Computed values

When Cu₂FeCa₃O₆ (C2/m) is calculated with LDA, the mean density of states in a window of roughly ±0.4 eV centred on EF is 0.337 states/eV per atom, the spin polarisation near the Fermi level is -62.16 % and the highest spin moment of any atom is 2.605 Bohr magnetons.
When Tl₃InP₂Bi₂ (C2) is calculated with r2SCAN+D3(BJ), the mean density of states in a window of roughly ±0.4 eV centred on EF is 0.112 states/eV per atom.
We ran HSE on InAu₂Y₃ (P4/mmm) and found that its mean density of states in a window of roughly ±0.4 eV centred on EF is 0.477 states/eV per atom.
When Ir₄Mn (I4/m) is calculated with AM05 (remark: not the ground state), the mean density of states in a window of roughly ±0.4 eV centred on EF is 0.999 states/eV per atom, the spin polarisation near the Fermi level is 19.23 % and the highest spin moment of any atom is 2.785 Bohr magnetons.
When α-Sn (Fd3̄m) is calculated with GGA-PBEsol, the mean density of states in a window of roughly ±0.4 eV centred on EF is 0.090 states/eV per atom.
We ran r²SCAN on Rh3Cu6InSn2 (C2/m) (+1.5% shear strain between [010] and [100]) and found that its mean density of states in a window of roughly ±0.4 eV centred on EF is 0.359 states/eV per atom, its E_strain is 0.681 meV/atom and its shearing stress (τ) is 1.033 GPa.
We ran GGA-PBEsol on CuZnPb₄O₆ (C2/m) and found that its mean density of states in a window of roughly ±0.4 eV centred on EF is 0.147 states/eV per atom, its spin polarisation near the Fermi level is 8.53 % and its highest spin moment of any atom is 0.439 Bohr magnetons.
We ran HSE12s on Al₄YLi (P3̄m1) and found that its mean density of states in a window of roughly ±0.4 eV centred on EF is 0.359 states/eV per atom.
We ran vdW-DF-cx on Fe₂MgO₃ (Immm) and found that its mean density of states in a window of roughly ±0.4 eV centred on EF is 0.477 states/eV per atom, its spin polarisation near the Fermi level is -78.10 % and its highest spin moment of any atom is 3.571 Bohr magnetons.
When Pt4AlGe3 (Pm) is calculated with HSE, the mean density of states in a window of roughly ±0.4 eV centred on EF is 0.181 states/eV per atom and the largest normal-mode wavenumber at the simulation cell's Brillouin-zone center is 358.3 1/cm.
We ran GGA-PBEsol on Cr₂W (Fmmm) and found that its mean density of states in a window of roughly ±0.4 eV centred on EF is 0.724 states/eV per atom.
We ran GGA-PBEsol on La₃YLu₂Sb₃Bi₃ (Cm) and found that its mean density of states in a window of roughly ±0.4 eV centred on EF is 0.194 states/eV per atom, its modulus of rigidity (Hill average) is 31.78 GPa, its Hill Young's modulus EH is 80.82 GPa, its largest normal-mode wavenumber at the simulation cell's Brillouin-zone center is 157.0 1/cm, its alloy formation enthalpy from the R3m parent compounds LaYSbBi and LaLuSbBi is 1.010 meV/atom and its Poisson's ratio (Voigt–Reuss–Hill average) is 0.272.